Calculated properties

We ran PBEsol ΔSCF on r2SCAN+rVV10 geometries on a Zr atom (in C9H17N2Zr; bonded to 2 N and 5 C, and to 2 F of the surface) of reacted ZrCp(NMe2)3 (split into C9H17FN2Zr (with F from the slab, on F) and C2H6N (on Si)) on (2×1)-reconstructed Si(100) surface with each dimer atom capped by one F (adsorbed at a surface density of 0.85 × 10¹⁴ per cm²) (remark: not checked against measurements; other products may be lower; less sure for a transition metal in a compound) and found that its Zr 3d5/2 core-level shift (CLS) vs. gas-phase CpZr(NMe2)3 Zr bonded to 3 N and 5 C is 0.95 eV.

We ran r2SCAN ΔSCF on r2SCAN+rVV10 geometries on a surface Zr atom (bonded to 6 O, and to S of the adsorbate; 1.6 Å below the adsorbate-free surface's top heavy atom) beside intact adsorbed PhSH on monoclinic ZrO2(-111) hydroxylated to 4.5 bridged OH groups/nm² (adsorbed at a surface density of 0.75 × 10¹⁴ per cm²) (remark: its lab check passed, but had no case like this; at best metastable, as a reacted form is lower; less sure for a transition metal in a compound) and found that its ΔEB(Zr 3d5/2) relative to the substrate line is -0.31 eV, its Zr 3d5/2 XPS shift due to initial-state effects, measured from the substrate's own peak is -0.35 eV and its relaxation contribution to the Zr 3d5/2 chemical shift with respect to the substrate peak is 0.04 eV.

We ran HSE06 ΔSCF on r2SCAN+rVV10 geometries on a Zr atom (in C6H18N3Zr; bonded to 3 N, and to O and Cl of the surface) of the adsorbed product of the step O-H* + Zr(NMe2)4 → O-Zr(NMe2)3* + HNMe2 on α-Al2O3(0001) chlorinated to 5.1 terminal Cl and 5.1 bridging OH per nm² (adsorbed at a surface density of 0.73 × 10¹⁴ per cm²) (remark: not checked against measurements; the product may have lower forms; less sure for a transition metal in a compound) and found that its zirconium 3d5/2 core-level binding energy shift relative to Zr with 4 N neighbours in gaseous Zr(NMe2)4 is 3.36 eV.

When a Zr atom (in Cl3Zr; bonded to 3 Cl, and to 3 O of the surface) of the adsorbed product of the step O-H* + ZrCl4 → O-ZrCl3* + HCl on hydroxylated wurtzite ZnO(10-10) bearing terminal OH, bridging OH and H2O at 3.0, 3.0 and 3.0 per nm² respectively (adsorbed at a surface density of 0.75 × 10¹⁴ per cm²) is calculated with HSE06 ΔSCF on r2SCAN+rVV10 geometries (remark: not checked against measurements; the product may have lower forms; less sure, as electrons probably drifted into a level that the hole pulls down; less sure for a transition metal in a compound), the zirconium 3d5/2 core-electron binding energy shift (ΔCEBE) from Zr bonded to 4 Cl in gaseous ZrCl4 is -2.32 eV.

We ran PBEsol ΔSCF on r2SCAN+rVV10 geometries on a Zr atom (in Cl3Zr; bonded to 3 Cl, and to 3 Ge of the surface) of the adsorbed product of the step ZrCl4 → ZrCl3* + Cl* on clean Ge(100)-p(2×2) with buckled dimers (adsorbed at a surface density of 0.78 × 10¹⁴ per cm²) (remark: not checked against measurements; the product may have lower forms; less sure, as electrons probably drifted into a level that the hole pulls down; less sure for a transition metal in a compound) and found that its zirconium 3d5/2 core-electron binding energy shift (ΔCEBE) from Zr bonded to 4 Cl in gaseous ZrCl4 is -3.71 eV.

We ran HSE06 ΔSCF on r2SCAN+rVV10 geometries on a Zr atom (in C7H11NZr; bonded to N and 5 C, and to 3 O of the surface) of the adsorbed product of the step O-H* + O-Zr(C5H5)(NMe2)2* → (O)2Zr(C5H5)(NMe2)* + HNMe2 (earlier: ZrCp(NMe2)3 binds at O-H and loses NMe2 as HNMe2) on a-InGaZnO4 with OH coverage of 6.9 nm⁻² (adsorbed at a surface density of 0.86 × 10¹⁴ per cm²) (remark: not checked against measurements; one small patch, and a learned potential made the glass; the surface is metastable, as it has a lower form; the product may have lower forms; less sure for a transition metal in a compound) and found that its Zr 3d5/2 core-level shift (CLS) vs. gas-phase CpZr(NMe2)3 Zr bonded to 3 N and 5 C is 0.88 eV.